We ran HSE06 on a (011)-oriented SrS3 surface [Aea2] (top layer S, then 2 S, from the bulk band edges) and found that its E_vac − E_CBM is 2.82 eV.